{"compound": "RbTlS", "space_group": "R3m", "method": "DFT (PBEsol)", "calculated largest gap near EF [eV]": 1.491, "calculated energy gap between occupied and unoccupied states [eV]": 1.491}
{"compound": "Sm-type lithium", "system": "(0001) slab, 7.4 Å thick film", "method": "TASK", "D(E) averaged from about 0.2 eV below to about 0.2 eV above EF [states/eV per atom]": 0.443}